Relaxed structures from a DFT study of these cases:
- (1-ethyl-1,4-cyclohexadiene)(ethylbenzene)ruthenium adsorbed on TiN(111), with a full layer of O in the places of the next N, and H on one O in three
- the reaction Ru(PhEt)(Et-chd) → Ru(PhEt)* + Et-chd (with further changes of bonds; Ru(PhEt)(Et-chd) = (1-ethyl-1,4-cyclohexadiene)(ethylbenzene)ruthenium) on TiN(111), with a full layer of O in the places of the next N, and H on one O in three
- the reaction O-H* + Ru(PhEt)(Et-chd) → O-Ru(Et-chd)(PhEt·H)* (Ru(PhEt)(Et-chd) = (1-ethyl-1,4-cyclohexadiene)(ethylbenzene)ruthenium) on TiN(111), with a full layer of O in the places of the next N, and H on one O in three
- the reaction O-H* + Ru(PhEt)(Et-chd) → O-Ru(PhEt)(Et-chd·H)* (Ru(PhEt)(Et-chd) = (1-ethyl-1,4-cyclohexadiene)(ethylbenzene)ruthenium) on TiN(111), with a full layer of O in the places of the next N, and H on one O in three
- the reaction Ru(PhEt)(Et-chd) → C16H21Ru* + H* (by C-H scission; Ru(PhEt)(Et-chd) = (1-ethyl-1,4-cyclohexadiene)(ethylbenzene)ruthenium) on TiN(111), with a full layer of O in the places of the next N, and H on one O in three

They can include metastable forms and reference structures, such as a clean host or a free molecule. Learned potentials proposed many of the starting structures, and made any amorphous part.

A slab (C16H26N36O24RuTi48), relaxed in r2SCAN+rVV10 with the first 48 atoms held:
151
Lattice="10.3475 0 0 -5.1737 8.9612 0 0 0 32.5" pbc="T T F"
O 1.725 0 6
O 6.898 0 6
O -0.862 1.494 6
O 4.312 1.494 6
O 1.725 2.987 6
O 6.898 2.987 6
O -0.862 4.481 6
O 4.312 4.481 6
O -3.449 5.974 6
O 1.725 5.974 6
O -0.862 7.468 6
O 4.312 7.468 6
Ti 3.449 0 6.95
Ti 8.623 0 6.95
Ti 0.862 1.494 6.95
Ti 6.036 1.494 6.95
Ti -1.725 2.987 6.95
Ti 3.449 2.987 6.95
Ti 0.862 4.481 6.95
Ti 6.036 4.481 6.95
Ti -1.725 5.974 6.95
Ti 3.449 5.974 6.95
Ti -4.312 7.468 6.95
Ti 0.862 7.468 6.95
N 0 0 8.17
N 5.174 0 8.17
N 2.587 1.494 8.17
N 7.761 1.494 8.17
N 0 2.987 8.17
N 5.174 2.987 8.17
N -2.587 4.481 8.17
N 2.587 4.481 8.17
N 0 5.974 8.17
N 5.174 5.974 8.17
N -2.587 7.468 8.17
N 2.587 7.468 8.17
Ti 1.725 0 9.389
Ti 6.898 0 9.389
Ti -0.862 1.494 9.389
Ti 4.312 1.494 9.389
Ti 1.725 2.987 9.389
Ti 6.898 2.987 9.389
Ti -0.862 4.481 9.389
Ti 4.312 4.481 9.389
Ti -3.449 5.974 9.389
Ti 1.725 5.974 9.389
Ti -0.862 7.468 9.389
Ti 4.312 7.468 9.389
N 0.86 1.497 10.612
N 6.033 1.496 10.613
N -1.721 2.987 10.612
N 3.454 2.987 10.612
N 0.86 4.477 10.611
N 6.034 4.476 10.612
N -1.727 5.977 10.613
N 3.448 5.978 10.613
N -4.307 7.467 10.612
N 0.866 7.467 10.612
N -1.727 8.956 10.611
N 3.446 8.956 10.612
Ti 2.587 1.491 11.831
Ti 7.759 1.492 11.833
Ti 0 2.987 11.846
Ti 5.175 2.988 11.849
Ti 2.586 4.479 11.833
Ti 7.76 4.479 11.835
Ti -0.001 5.973 11.835
Ti 5.174 5.972 11.836
Ti 2.585 7.468 11.848
Ti -0.001 8.958 11.836
Ti 5.173 8.958 11.832
Ti -2.587 7.467 11.85
N -0.859 1.504 13.062
N 4.316 1.499 13.068
N 1.711 2.989 13.063
N 6.884 2.986 13.068
N -0.856 4.469 13.067
N 4.318 4.468 13.067
N -3.447 5.983 13.067
N 1.73 5.983 13.068
N -0.874 7.469 13.066
N 4.301 7.466 13.067
N -3.442 8.947 13.065
N 1.73 8.949 13.068
Ti 8.662 0.068 14.248
Ti 0.897 1.427 14.232
Ti 3.37 2.987 14.244
Ti 8.543 2.986 14.247
Ti -1.693 5.919 14.238
Ti 3.49 5.904 14.249
Ti 0.782 7.467 14.249
Ti 3.485 0.059 14.26
Ti 6.074 1.423 14.252
Ti 0.9 4.55 14.255
Ti 6.074 4.547 14.254
Ti 5.965 7.466 14.258
O 10.341 -0.001 15.252
O 2.587 1.496 15.253
O 7.762 1.489 15.263
O 2.585 4.478 15.265
O 7.759 4.475 15.265
O -0.002 5.972 15.265
O 5.173 5.971 15.274
O -0.001 8.957 15.275
O 0.001 2.981 15.387
O 5.169 2.983 15.386
O -2.59 7.47 15.404
O 2.59 7.467 15.385
H 2.622 7.467 16.348
H 0.022 2.938 16.351
H 5.132 2.973 16.35
H -2.591 7.461 16.384
H 1.558 0.588 17.025
H -1.716 5.433 17.036
H 5.568 7.398 17.534
H 4.011 1.021 17.625
H 8.064 2.82 17.569
H 2.507 3.007 17.604
H 0.007 7.15 17.585
H 6.359 4.627 17.793
C 1.231 0.473 18.054
C -1.555 5.74 18.061
H 0.445 1.234 18.239
H 6.56 2.137 18.167
H 4.098 3.497 18.173
C -4.381 8.016 18.334
C 7.375 2.824 18.415
C 3.23 2.874 18.412
C -0.575 6.695 18.378
C 3.609 1.398 18.574
C 6.856 4.236 18.689
C 2.424 0.567 18.985
C -2.394 5.19 19.071
H 4.402 1.295 19.323
H 7.897 2.421 19.287
H 2.793 3.27 19.332
Ru -2.534 7.388 19.304
H 6.107 4.213 19.486
C -0.397 7.081 19.734
C 5.717 7.696 19.691
H 5.144 6.812 19.954
H 0.323 7.849 19.989
C 2.153 0.249 20.34
C -2.112 5.486 20.439
H -0.004 0.665 20.631
C -4.437 8.81 20.7
C -1.117 6.419 20.767
H 2.849 0.553 21.118
H -2.707 5.025 21.219
H -4.474 8.416 21.717
H -0.942 6.685 21.802

A slab (C16H26N36O24RuTi48), relaxed in r2SCAN+rVV10 with the first 48 atoms held:
151
Lattice="10.3475 0 0 -5.1737 8.9612 0 0 0 32.5" pbc="T T F"
O 1.725 0 6
O 6.898 0 6
O -0.862 1.494 6
O 4.312 1.494 6
O 1.725 2.987 6
O 6.898 2.987 6
O -0.862 4.481 6
O 4.312 4.481 6
O -3.449 5.974 6
O 1.725 5.974 6
O -0.862 7.468 6
O 4.312 7.468 6
Ti 3.449 0 6.95
Ti 8.623 0 6.95
Ti 0.862 1.494 6.95
Ti 6.036 1.494 6.95
Ti -1.725 2.987 6.95
Ti 3.449 2.987 6.95
Ti 0.862 4.481 6.95
Ti 6.036 4.481 6.95
Ti -1.725 5.974 6.95
Ti 3.449 5.974 6.95
Ti -4.312 7.468 6.95
Ti 0.862 7.468 6.95
N 0 0 8.17
N 5.174 0 8.17
N 2.587 1.494 8.17
N 7.761 1.494 8.17
N 0 2.987 8.17
N 5.174 2.987 8.17
N -2.587 4.481 8.17
N 2.587 4.481 8.17
N 0 5.974 8.17
N 5.174 5.974 8.17
N -2.587 7.468 8.17
N 2.587 7.468 8.17
Ti 1.725 0 9.389
Ti 6.898 0 9.389
Ti -0.862 1.494 9.389
Ti 4.312 1.494 9.389
Ti 1.725 2.987 9.389
Ti 6.898 2.987 9.389
Ti -0.862 4.481 9.389
Ti 4.312 4.481 9.389
Ti -3.449 5.974 9.389
Ti 1.725 5.974 9.389
Ti -0.862 7.468 9.389
Ti 4.312 7.468 9.389
N 0.86 1.497 10.612
N 6.034 1.497 10.612
N -1.721 2.987 10.612
N 3.454 2.987 10.612
N 0.86 4.476 10.612
N 6.034 4.476 10.613
N -1.727 5.977 10.613
N 3.447 5.977 10.612
N -4.308 7.467 10.613
N 0.867 7.466 10.611
N -1.727 8.957 10.611
N 3.447 8.958 10.612
Ti 2.585 1.493 11.831
Ti 7.758 1.495 11.834
Ti 2.586 4.478 11.834
Ti 7.759 4.478 11.837
Ti -0.002 5.972 11.833
Ti 5.173 5.973 11.834
Ti -2.586 7.468 11.849
Ti 2.588 7.467 11.848
Ti -5.174 8.96 11.834
Ti 0 8.958 11.829
Ti -0.001 2.988 11.851
Ti 5.175 2.987 11.851
N -0.857 1.503 13.067
N 4.317 1.502 13.064
N 1.712 2.986 13.068
N 6.885 2.987 13.068
N -0.855 4.47 13.069
N 4.317 4.468 13.066
N -3.445 5.981 13.07
N 1.729 5.982 13.064
N -0.876 7.464 13.064
N 4.299 7.468 13.066
N -3.444 8.948 13.066
N 1.731 8.952 13.065
Ti 3.488 0.065 14.242
Ti 0.904 1.423 14.249
Ti 6.076 1.431 14.248
Ti 8.545 2.985 14.247
Ti 3.487 5.906 14.243
Ti 0.783 7.465 14.241
Ti 8.664 0.068 14.252
Ti 3.373 2.989 14.252
Ti 0.904 4.548 14.253
Ti 6.071 4.539 14.252
Ti -1.684 5.903 14.253
Ti 5.954 7.466 14.251
O 0 0 15.269
O 2.59 1.488 15.261
O 7.759 1.492 15.273
O 2.59 4.482 15.271
O 7.76 4.479 15.271
O 0.001 5.973 15.271
O 5.172 5.973 15.265
O 0.003 8.953 15.255
O 0.004 2.983 15.377
O 5.163 2.98 15.394
O -2.587 7.471 15.386
O 2.585 7.467 15.369
H -0.017 2.982 16.342
H -2.593 7.499 16.349
H 2.537 7.466 16.334
H 5.089 2.933 16.365
H 4.541 1.126 17.08
H 4.433 5.049 17.271
H 6.737 4.096 17.359
H 6.914 0.831 17.662
H 8.476 2.525 17.695
H -1.325 4.205 17.682
H 0.913 7.428 17.661
H 2.222 1.551 17.835
C 4.307 1.143 18.137
C 4.868 4.788 18.228
H 2.624 7.474 18.207
C -1.366 3.294 18.285
C 6.188 4.241 18.283
C 1.596 7.781 18.441
H -0.342 2.959 18.481
C 6.675 0.339 18.611
C 2.859 1.056 18.57
H 2.474 0.026 18.705
C 5.307 0.756 19.07
H 7.43 0.658 19.341
Ru 4.808 2.84 19.4
C 4.168 5.016 19.421
H 3.157 5.402 19.396
H 1.327 7.262 19.365
C 6.835 3.984 19.519
C 8.274 3.542 19.61
C 2.952 1.858 19.848
H 2.132 2.5 20.157
H 8.322 2.644 20.234
H -1.529 4.317 20.164
C 4.8 0.271 20.416
H -0.904 8.262 20.389
C 6.085 4.134 20.704
C 4.749 4.63 20.653
C 3.937 1.455 20.784
H 5.633 0.172 21.117
H 4.18 4.729 21.569
H 6.538 3.903 21.662
H 3.881 1.787 21.816

A slab (C16H26N36O24RuTi48), relaxed in r2SCAN+rVV10 with the first 48 atoms held:
151
Lattice="10.3475 0 0 -5.1737 8.9612 0 0 0 32.5" pbc="T T F"
O 1.725 0 6
O 6.898 0 6
O -0.862 1.494 6
O 4.312 1.494 6
O 1.725 2.987 6
O 6.898 2.987 6
O -0.862 4.481 6
O 4.312 4.481 6
O -3.449 5.974 6
O 1.725 5.974 6
O -0.862 7.468 6
O 4.312 7.468 6
Ti 3.449 0 6.95
Ti 8.623 0 6.95
Ti 0.862 1.494 6.95
Ti 6.036 1.494 6.95
Ti -1.725 2.987 6.95
Ti 3.449 2.987 6.95
Ti 0.862 4.481 6.95
Ti 6.036 4.481 6.95
Ti -1.725 5.974 6.95
Ti 3.449 5.974 6.95
Ti -4.312 7.468 6.95
Ti 0.862 7.468 6.95
N 0 0 8.17
N 5.174 0 8.17
N 2.587 1.494 8.17
N 7.761 1.494 8.17
N 0 2.987 8.17
N 5.174 2.987 8.17
N -2.587 4.481 8.17
N 2.587 4.481 8.17
N 0 5.974 8.17
N 5.174 5.974 8.17
N -2.587 7.468 8.17
N 2.587 7.468 8.17
Ti 1.725 0 9.389
Ti 6.898 0 9.389
Ti -0.862 1.494 9.389
Ti 4.312 1.494 9.389
Ti 1.725 2.987 9.389
Ti 6.898 2.987 9.389
Ti -0.862 4.481 9.389
Ti 4.312 4.481 9.389
Ti -3.449 5.974 9.389
Ti 1.725 5.974 9.389
Ti -0.862 7.468 9.389
Ti 4.312 7.468 9.389
N 0.859 1.496 10.612
N 6.034 1.497 10.612
N -1.72 2.988 10.612
N 3.453 2.987 10.612
N 0.86 4.476 10.613
N 6.034 4.478 10.612
N -1.727 5.977 10.612
N 3.448 5.978 10.613
N -4.307 7.467 10.612
N 0.867 7.466 10.612
N -1.727 8.956 10.611
N 3.447 8.957 10.613
Ti 2.585 1.492 11.831
Ti 7.76 1.494 11.833
Ti 0 2.986 11.848
Ti 5.175 2.99 11.847
Ti -2.586 4.479 11.836
Ti 2.588 4.48 11.834
Ti -0.002 5.973 11.836
Ti 5.172 5.975 11.836
Ti -2.587 7.467 11.85
Ti 2.586 7.467 11.849
Ti 0 8.958 11.831
Ti 5.174 8.958 11.836
N -0.858 1.503 13.068
N 4.316 1.502 13.062
N 1.71 2.987 13.065
N 6.886 2.985 13.065
N -0.858 4.471 13.07
N 4.316 4.468 13.066
N -3.444 5.984 13.068
N 1.73 5.982 13.067
N -0.875 7.465 13.064
N 4.301 7.467 13.071
N -3.445 8.948 13.065
N 1.732 8.949 13.064
Ti 3.481 0.055 14.24
Ti 0.9 1.423 14.245
Ti 6.076 1.423 14.243
Ti 3.367 2.985 14.248
Ti 6.073 4.541 14.24
Ti 3.488 5.905 14.25
Ti 0.784 7.464 14.246
Ti 8.663 0.065 14.254
Ti 8.54 2.987 14.251
Ti 0.899 4.549 14.252
Ti -1.689 5.916 14.256
Ti 5.966 7.47 14.259
O 10.347 0 15.275
O 2.583 1.494 15.252
O 7.758 1.493 15.264
O 2.585 4.475 15.264
O 7.758 4.479 15.264
O 0 5.972 15.274
O 5.172 5.97 15.267
O 0.005 8.959 15.251
O 0 2.983 15.386
O 5.17 2.979 15.387
O -2.579 7.477 15.404
O 2.583 7.466 15.387
H 0.017 2.954 16.349
H 5.157 2.951 16.351
H -2.559 7.502 16.384
H 2.553 7.479 16.351
H 3.977 0.542 17.046
H 6.536 5.759 16.991
H 1.527 0.439 17.531
H 3.978 4.907 17.534
H 6.527 0.891 17.624
H -1.468 5.121 17.551
H 0.379 7.557 17.617
H 4.673 7.289 17.745
C 6.872 5.764 18.019
C 3.701 0.736 18.078
H 2.628 5.856 18.141
H 2.572 8.709 18.17
C 2.252 0.394 18.338
H 3.959 1.793 18.297
C -2.16 5.392 18.34
C 6.774 0.186 18.421
C 3.636 5.504 18.382
C 4.591 6.669 18.645
C 0.51 8.083 18.572
C 5.969 6.205 19.027
C -0.802 8.69 18.99
H 6.904 0.748 19.349
H 3.56 4.852 19.256
H 0.815 7.334 19.312
Ru -2.547 7.427 19.281
H 4.196 7.307 19.441
C 1.841 0.426 19.693
C -1.744 5.419 19.699
H 0.788 0.473 19.951
H -0.721 5.179 19.958
C -1.219 8.742 20.345
C 6.36 6.101 20.396
C 2.896 0.8 20.715
H 3.231 1.851 20.667
C -2.683 5.704 20.729
H -0.613 8.278 21.118
H 5.659 6.38 21.174
H 2.529 0.617 21.727
H -2.37 5.681 21.765

A slab (C16H26N36O24RuTi48), relaxed in r2SCAN+rVV10 with the first 48 atoms held:
151
Lattice="10.3475 0 0 -5.1737 8.9612 0 0 0 32.5" pbc="T T F"
O 1.725 0 6
O 6.898 0 6
O -0.862 1.494 6
O 4.312 1.494 6
O 1.725 2.987 6
O 6.898 2.987 6
O -0.862 4.481 6
O 4.312 4.481 6
O -3.449 5.974 6
O 1.725 5.974 6
O -0.862 7.468 6
O 4.312 7.468 6
Ti 3.449 0 6.95
Ti 8.623 0 6.95
Ti 0.862 1.494 6.95
Ti 6.036 1.494 6.95
Ti -1.725 2.987 6.95
Ti 3.449 2.987 6.95
Ti 0.862 4.481 6.95
Ti 6.036 4.481 6.95
Ti -1.725 5.974 6.95
Ti 3.449 5.974 6.95
Ti -4.312 7.468 6.95
Ti 0.862 7.468 6.95
N 0 0 8.17
N 5.174 0 8.17
N 2.587 1.494 8.17
N 7.761 1.494 8.17
N 0 2.987 8.17
N 5.174 2.987 8.17
N -2.587 4.481 8.17
N 2.587 4.481 8.17
N 0 5.974 8.17
N 5.174 5.974 8.17
N -2.587 7.468 8.17
N 2.587 7.468 8.17
Ti 1.725 0 9.389
Ti 6.898 0 9.389
Ti -0.862 1.494 9.389
Ti 4.312 1.494 9.389
Ti 1.725 2.987 9.389
Ti 6.898 2.987 9.389
Ti -0.862 4.481 9.389
Ti 4.312 4.481 9.389
Ti -3.449 5.974 9.389
Ti 1.725 5.974 9.389
Ti -0.862 7.468 9.389
Ti 4.312 7.468 9.389
N 0.86 1.498 10.613
N 6.033 1.497 10.612
N -1.72 2.987 10.612
N 3.453 2.987 10.612
N 0.86 4.476 10.612
N 6.034 4.476 10.612
N -1.727 5.977 10.613
N 3.447 5.977 10.612
N -4.307 7.467 10.612
N 0.866 7.467 10.612
N -1.727 8.957 10.612
N 3.446 8.957 10.612
Ti 2.586 1.494 11.835
Ti 7.759 1.494 11.832
Ti 5.173 2.987 11.85
Ti 2.585 4.477 11.835
Ti 7.761 4.478 11.834
Ti -0.001 5.972 11.836
Ti 5.173 5.973 11.832
Ti -2.586 7.469 11.849
Ti 2.587 7.466 11.848
Ti -5.173 8.959 11.832
Ti 0 8.958 11.833
Ti -0.001 2.988 11.851
N -0.857 1.503 13.065
N 4.315 1.504 13.066
N 1.713 2.987 13.071
N 6.886 2.987 13.065
N -0.855 4.468 13.069
N 4.315 4.467 13.066
N -3.445 5.981 13.066
N 1.727 5.983 13.068
N -0.875 7.466 13.066
N 4.298 7.468 13.063
N -3.444 8.949 13.066
N 1.73 8.95 13.065
Ti 3.488 0.067 14.247
Ti 8.661 0.068 14.246
Ti 0.903 1.423 14.248
Ti 6.067 1.433 14.242
Ti 8.541 2.988 14.25
Ti 6.07 4.539 14.25
Ti -1.685 5.905 14.246
Ti 3.486 5.909 14.238
Ti 5.953 7.466 14.248
Ti 3.374 2.985 14.261
Ti 0.903 4.548 14.256
Ti 0.779 7.467 14.252
O 2.586 1.488 15.27
O 7.765 1.492 15.259
O 2.588 4.483 15.274
O 7.757 4.479 15.274
O -0.001 5.973 15.271
O 5.174 5.973 15.261
O 0 8.957 15.256
O 5.172 8.958 15.262
O -0.004 2.982 15.388
O 5.167 2.989 15.391
O -2.59 7.467 15.377
O 2.586 7.468 15.385
H -2.579 7.466 16.341
H 2.586 7.464 16.349
H -0.011 2.955 16.351
H 5.173 2.958 16.37
H 6.35 1.568 17.051
H 4.036 4.835 17.134
H 6.499 5.133 17.364
H 4.056 0.676 17.539
H 8.849 0.296 17.551
H -1.691 5.046 17.674
H 8.349 2.696 17.932
C 5.997 1.436 18.066
C 4.491 4.816 18.115
H -1.972 6.748 18.061
C 4.786 0.573 18.345
H -0.085 1.06 18.265
C 5.901 5.012 18.259
C 9.22 0.786 18.454
C -1.608 5.797 18.46
H -0.165 8.458 18.458
H -0.549 5.94 18.681
C 8.358 2.007 18.786
C 6.943 1.62 19.112
H 2.635 4.478 19.167
H 9.212 0.061 19.272
Ru 5.373 3.098 19.312
C 3.701 4.649 19.262
C 6.51 5.107 19.534
C 4.297 1.257 19.602
H 8.804 2.543 19.632
C -2.374 5.425 19.719
H 3.234 1.346 19.801
H -1.894 4.571 20.207
C 6.639 0.894 20.408
H -2.306 6.25 20.437
H 1.546 8.754 20.352
C 4.319 4.592 20.532
C 5.24 1.418 20.647
C 5.716 4.836 20.672
H 7.315 1.233 21.198
H 3.722 4.379 21.411
H 4.91 1.642 21.656
H 6.165 4.855 21.658

A slab (C16H26N36O24RuTi48), relaxed in r2SCAN+rVV10 with the first 48 atoms held:
151
Lattice="10.3475 0 0 -5.1737 8.9612 0 0 0 32.5" pbc="T T F"
O 1.725 0 6
O 6.898 0 6
O -0.862 1.494 6
O 4.312 1.494 6
O 1.725 2.987 6
O 6.898 2.987 6
O -0.862 4.481 6
O 4.312 4.481 6
O -3.449 5.974 6
O 1.725 5.974 6
O -0.862 7.468 6
O 4.312 7.468 6
Ti 3.449 0 6.95
Ti 8.623 0 6.95
Ti 0.862 1.494 6.95
Ti 6.036 1.494 6.95
Ti -1.725 2.987 6.95
Ti 3.449 2.987 6.95
Ti 0.862 4.481 6.95
Ti 6.036 4.481 6.95
Ti -1.725 5.974 6.95
Ti 3.449 5.974 6.95
Ti -4.312 7.468 6.95
Ti 0.862 7.468 6.95
N 0 0 8.17
N 5.174 0 8.17
N 2.587 1.494 8.17
N 7.761 1.494 8.17
N 0 2.987 8.17
N 5.174 2.987 8.17
N -2.587 4.481 8.17
N 2.587 4.481 8.17
N 0 5.974 8.17
N 5.174 5.974 8.17
N -2.587 7.468 8.17
N 2.587 7.468 8.17
Ti 1.725 0 9.389
Ti 6.898 0 9.389
Ti -0.862 1.494 9.389
Ti 4.312 1.494 9.389
Ti 1.725 2.987 9.389
Ti 6.898 2.987 9.389
Ti -0.862 4.481 9.389
Ti 4.312 4.481 9.389
Ti -3.449 5.974 9.389
Ti 1.725 5.974 9.389
Ti -0.862 7.468 9.389
Ti 4.312 7.468 9.389
N 0.861 1.496 10.613
N 6.034 1.495 10.613
N -1.72 2.986 10.612
N 3.453 2.986 10.612
N 0.859 4.477 10.613
N 6.034 4.476 10.611
N -1.727 5.978 10.612
N 3.446 5.978 10.612
N -4.307 7.468 10.611
N 0.866 7.468 10.612
N -1.726 8.957 10.613
N 3.447 8.956 10.612
Ti 2.586 1.492 11.837
Ti 7.761 1.492 11.835
Ti 0.002 2.985 11.849
Ti 5.174 2.987 11.847
Ti -2.584 4.478 11.828
Ti 2.587 4.478 11.833
Ti -0.002 5.976 11.835
Ti 5.171 5.975 11.828
Ti 2.584 7.469 11.85
Ti -5.173 8.96 11.835
Ti -0.001 8.959 11.838
Ti -2.587 7.468 11.851
N -0.857 1.502 13.069
N 4.316 1.501 13.071
N 1.713 2.986 13.069
N 6.887 2.982 13.061
N -0.857 4.469 13.066
N 4.314 4.467 13.061
N -3.443 5.985 13.06
N 1.728 5.984 13.067
N -0.876 7.466 13.069
N 4.298 7.468 13.066
N -3.444 8.949 13.068
N 1.731 8.948 13.07
Ti 0.899 1.424 14.248
Ti 0.9 4.548 14.25
Ti 6.074 4.544 14.225
Ti 3.488 5.904 14.244
Ti 3.486 0.055 14.252
Ti 8.661 0.066 14.253
Ti 6.073 1.422 14.251
Ti 3.37 2.985 14.255
Ti 8.54 2.986 14.25
Ti -1.688 5.91 14.254
Ti 0.781 7.465 14.252
Ti 5.96 7.47 14.251
O 5.169 5.973 15.249
O 2.587 1.494 15.268
O 7.76 1.493 15.272
O 2.585 4.481 15.262
O 7.76 4.475 15.25
O -0.003 5.971 15.273
O -0.002 8.96 15.272
O 5.174 8.959 15.275
O -0.002 2.987 15.386
O 5.187 2.997 15.374
O -2.601 7.449 15.4
O 2.586 7.461 15.388
H -0.002 3.002 16.35
H 5.274 3.026 16.336
H -2.67 7.401 16.372
H 2.593 7.435 16.351
H 6.227 5.21 17.041
H 2.61 0.398 17.172
H -1.731 5.692 17.572
H 3.74 4.184 17.715
H 4.288 6.617 17.696
H -0.316 8.269 17.709
H 4.719 1.818 17.754
H 0.242 0.397 17.907
H 6.384 1.224 17.907
C 6.532 4.958 18.053
C 2.37 0.22 18.214
H 6.493 3.856 18.162
H 2.348 5.11 18.237
C 5.41 1.267 18.399
C -2.463 5.557 18.365
C 3.372 4.84 18.508
C 1.034 0.268 18.638
C -0.338 8.833 18.647
C 4.261 6.078 18.651
C 5.671 5.723 19.039
C -1.753 8.914 19.143
H 5.506 1.832 19.329
H 3.345 4.267 19.439
H 3.836 6.756 19.4
Ru -3.234 7.294 19.423
H 0.277 8.29 19.37
C -2.053 5.517 19.719
C 0.732 0.069 20.012
H -1.011 5.664 19.984
H 10.049 0.049 20.342
C 6.096 5.663 20.39
C -2.058 8.866 20.534
H 7.235 3.769 20.572
C 7.344 4.861 20.7
C -3.391 8.918 20.968
H 5.411 5.937 21.188
H -1.257 8.722 21.25
H -2.679 5.041 21.726
H -3.627 8.82 22.021

A slab (C16H26N36O24RuTi48), relaxed in r2SCAN+rVV10 with the first 48 atoms held:
151
Lattice="10.3475 0 0 -5.1737 8.9612 0 0 0 32.5" pbc="T T F"
O 1.725 0 6
O 6.898 0 6
O -0.862 1.494 6
O 4.312 1.494 6
O 1.725 2.987 6
O 6.898 2.987 6
O -0.862 4.481 6
O 4.312 4.481 6
O -3.449 5.974 6
O 1.725 5.974 6
O -0.862 7.468 6
O 4.312 7.468 6
Ti 3.449 0 6.95
Ti 8.623 0 6.95
Ti 0.862 1.494 6.95
Ti 6.036 1.494 6.95
Ti -1.725 2.987 6.95
Ti 3.449 2.987 6.95
Ti 0.862 4.481 6.95
Ti 6.036 4.481 6.95
Ti -1.725 5.974 6.95
Ti 3.449 5.974 6.95
Ti -4.312 7.468 6.95
Ti 0.862 7.468 6.95
N 0 0 8.17
N 5.174 0 8.17
N 2.587 1.494 8.17
N 7.761 1.494 8.17
N 0 2.987 8.17
N 5.174 2.987 8.17
N -2.587 4.481 8.17
N 2.587 4.481 8.17
N 0 5.974 8.17
N 5.174 5.974 8.17
N -2.587 7.468 8.17
N 2.587 7.468 8.17
Ti 1.725 0 9.389
Ti 6.898 0 9.389
Ti -0.862 1.494 9.389
Ti 4.312 1.494 9.389
Ti 1.725 2.987 9.389
Ti 6.898 2.987 9.389
Ti -0.862 4.481 9.389
Ti 4.312 4.481 9.389
Ti -3.449 5.974 9.389
Ti 1.725 5.974 9.389
Ti -0.862 7.468 9.389
Ti 4.312 7.468 9.389
N 0.861 1.497 10.612
N 6.033 1.497 10.613
N -1.721 2.987 10.612
N 3.453 2.987 10.613
N 0.86 4.477 10.612
N 6.033 4.476 10.612
N -1.727 5.977 10.613
N 3.447 5.977 10.612
N -4.307 7.467 10.612
N 0.866 7.467 10.613
N -1.727 8.957 10.612
N 3.447 8.957 10.611
Ti 5.173 -0.001 11.834
Ti 2.585 1.492 11.834
Ti 7.758 1.493 11.832
Ti 2.587 4.478 11.834
Ti 7.758 4.479 11.834
Ti -0.002 5.973 11.833
Ti 5.172 5.972 11.833
Ti 2.587 7.468 11.85
Ti 5.173 8.96 11.831
Ti 0.001 2.987 11.851
Ti 5.174 2.987 11.852
Ti -2.586 7.467 11.852
N -0.857 1.502 13.063
N 4.316 1.502 13.069
N 1.712 2.987 13.067
N 6.884 2.985 13.068
N -0.856 4.471 13.066
N 4.317 4.469 13.069
N -3.443 5.981 13.067
N 1.731 5.983 13.067
N -0.877 7.466 13.069
N 4.298 7.464 13.064
N -3.442 8.95 13.066
N 1.728 8.95 13.064
Ti 8.659 0.064 14.239
Ti 0.903 1.427 14.245
Ti 6.077 1.421 14.25
Ti 3.366 2.984 14.25
Ti 8.547 2.986 14.242
Ti 0.782 7.467 14.246
Ti 5.957 7.464 14.241
Ti 3.489 0.067 14.254
Ti 0.902 4.548 14.254
Ti 6.076 4.549 14.253
Ti -1.685 5.901 14.254
Ti 3.489 5.903 14.255
O 2.584 1.489 15.274
O 7.763 1.487 15.269
O 2.586 4.479 15.268
O 7.758 4.475 15.271
O -0.001 5.972 15.267
O 5.174 5.974 15.27
O 0 8.959 15.272
O 5.17 8.954 15.263
O 0.003 2.993 15.364
O 5.172 2.984 15.386
O -2.59 7.466 15.381
O 2.584 7.468 15.371
H -0.029 2.98 16.334
H 5.154 2.992 16.348
H -2.622 7.467 16.345
H 2.564 7.506 16.337
H -0.489 0.873 17.205
H 8.041 2.538 17.439
H -4.408 8.045 17.541
H 0.612 6.899 17.574
H 6.925 0.174 17.823
H 2.418 0.926 18.002
C -0.436 1.601 18.005
C 8.865 2.562 18.142
H 2.92 7.827 18.072
H -3 7.435 18.443
C -3.866 8.104 18.489
C 2.02 8.308 18.491
C 0.873 7.294 18.56
C 1.752 0.57 18.8
C 0.622 1.556 18.936
H -0.018 7.767 18.98
C -1.421 3.571 19.147
H -2.192 4.328 19.207
H 1.137 6.447 19.199
H 5.817 7.731 19.271
H 2.336 0.58 19.724
C 2.396 8.833 19.85
H 6.18 1.546 19.865
Ru 8.982 1.494 20.043
C 0.602 2.504 20.006
C -0.368 3.54 20.072
H 3.681 7.16 20.277
C 6.929 0.998 20.432
H 1.374 2.452 20.765
C 3.087 7.896 20.826
H -0.325 4.265 20.875
H 2.406 7.339 21.493
C 3.98 8.898 21.523
H 4.982 8.616 21.83
C 7.011 1.15 21.937
C 8.516 1.065 22.097
H 6.652 2.134 22.24
H 6.443 0.397 22.511
H 9.02 1.66 22.85
